| crystal | space group | case | measured | functional | computed direct band gap [eV] |
|---|---|---|---|---|---|
| cubic SiGe₇ | P4̄3m | biaxially strained by +2% in the (110) plane, cell otherwise fixed | - | r2SCAN | 0.255 |
| cubic Al₄AsP₃ | P4̄3m | - | - | PBE0 | 2.681 |
| orthorhombic Zr₃N₂O₃ | Cmc2₁ | ε_biax = -0.75% in the (001) plane | - | AM05 | 2.794 |
| Li5Cl4Br | R-3m | - | - | PBE0 | 7.241 |
| trigonal CuP₂SbSe₆ | P3̄1c | - | - | PBE0 | 2.146 |
| rhombohedral AlIn₃O₆ | R3 | ε_biax = +1.5% in the (112̄0) plane | - | HSE06@PBE | 3.255 |
| tetragonal WO₃ | P4̄2₁m | ε_biax = -1.2% in the (001) plane | unstrained WO3 (P21/c): smallest direct gap = 3.5 eV (direct optical gap, photoelectrochemical) | r2SCAN | 1.250 |
| Bi₂Te₂Se | - | freestanding sheet | - | HSE06 | 1.778 |